Compound  Symmetry  Method  Result
Sr4CaNb3O12  Im-3m  r2SCAN  field gradient's asymmetry (Nb) 0.00; quadrupole coupling size (Nb) 160 MHz; highest NQR line (Nb) 26.6 MHz
Mg2GaAl2  Cmmm  r2SCAN  formation energy -0.01 eV per atom
Na3YF8  Immm, #71  r2SCAN  theoretical band gap 0.00 eV
Co2TaTe6  C2/m, #12  r²SCAN+rVV10  field gradient Vzz (Co) 1.90 ×10²¹ V/m²; field gradient's asymmetry (Co) 0.33; quadrupole coupling size (Co) 19.3 MHz; highest NQR line (Co) 4.09 MHz; field gradient Vzz (Ta) -21.0 ×10²¹ V/m²; field gradient's asymmetry (Ta) 0.01
C5H9N2NaO6  P-1, #2  r²SCAN+rVV10  mean Bader basin volume (Na) 8.4 Å³; mean Bader basin volume (C) 9.0 Å³; mean Bader basin volume (O) 18.3 Å³; mean Bader basin volume (N) 10.8 Å³; mean Bader basin volume (H) 3.1 Å³
CrTiGeO6  P4_2nm, #102  r²SCAN+U  electrons per atom (filled shells, Cr 3d) 3.9; band centre from the valence band top (filled shells, Cr 3d) -3.10 eV; electrons per atom (filled shells, Ti 3d) 1.8; band centre from the valence band top (filled shells, Ti 3d) -3.76 eV; electrons per atom (filled shells, Ge 4s) 0.6; band centre from the valence band top (filled shells, Ge 4s) -8.08 eV
SrNi2P2  P4/nmm, #129  r2SCAN  width of hyperbolic range 0.00 eV; mean interband ε2 from 800 to 2500 nm 26
VMnRuAl  P4mm, #99  r2SCAN  magnetic moment 0.47 μB per atom
wurtzite-stannite Cu2CdSiSe4  -  r2SCAN  elastic constant (C11) 103 GPa; elastic constant (C12) 52.3 GPa; elastic constant (C13) 43.5 GPa; elastic constant (C22) 97.6 GPa; elastic constant (C23) 40.3 GPa; elastic constant (C33) 125 GPa
HgGa2Se3S  P1, #1  r²SCAN+SOC  valence split off energy 0.31 eV; valence spin splitting 0.00 meV; valence spin splitting coefficient α 0.15 eV Å; conduction spin splitting 0.00 meV; conduction spin splitting coefficient α 0.15 eV Å
La4CoInBi  Cmcm  r2SCAN  volume 32.2 Å³ per atom
plutonium(III) oxysulfide (Pu2O2S)  P6_3/mmc, #194  r2SCAN  nearest neighbours (Pu–O) 2.33 Å; nearest neighbours (Pu–S) 2.96 Å